Simulation summary

Ir(Me-amd)(CO)2 adsorbed on Ir(111) precovered with 5.0 C2H5 per nm², 1.61 nm² cell, Me-amd: N,N'-dimethylacetamidinate
functional: RPBE//rev-vdW-DF2
remark: the same calculation in rev-vdW-DF2 missed its lab check on clean surfaces
ΔE<sub>ads</sub> (negative for stable adsorption): 1.97 eV
change in adsorption energy relative to the clean surface (positive = weaker binding): 3.43 eV

Ru(CO)<sub>4</sub> on Al-terminated RuAl(100) with 1.9 preadsorbed CH<sub>3</sub>CH(CH<sub>2</sub>)CH<sub>3</sub> per nm², cell cross-section 1.07 nm^2
functional: optB88-vdW//rev-vdW-DF2
remark: the same calculation in rev-vdW-DF2 missed its lab check on clean surfaces; an adsorbed state may be short-lived; it may split as it lands
ΔE<sub>ads</sub> (negative for stable adsorption): -2.98 eV
change in adsorption energy relative to the clean surface (positive = weaker binding): 0.12 eV

SiF<sub>4</sub> adsorbate on the Si-terminated (011) surface of IrSi (axis setting b < a < c) precovered with 10.2 F atoms per nm², cell cross-section 1.57 nm^2
functional: RPBE//rev-vdW-DF2
remark: the same calculation in rev-vdW-DF2 missed its lab check on clean surfaces; the surface itself rearranges; the layer rearranges into a lower form than its reference; the layer has a lower arrangement that the search missed; the search may have missed a lower arrangement of the layer; may include a further rebuilding of the surface
ΔE<sub>ads</sub> (negative for stable adsorption): 0.07 eV
change in adsorption energy relative to the clean surface (positive = weaker binding): -0.03 eV

Rh(EtCp)(cod) adsorbed on Rh(100), cod: 1,5-cyclooctadiene
functional: optB88-vdW//rev-vdW-DF2
remark: the same calculation in rev-vdW-DF2 missed its lab check; an adsorbed state has a lower form, perhaps behind a barrier
ΔE<sub>ads</sub> (negative for stable adsorption): -1.99 eV
ΔE<sub>f</sub> (vs. Rh(s), CH<sub>4</sub>(g), H<sub>2</sub>(g)): 13.00 eV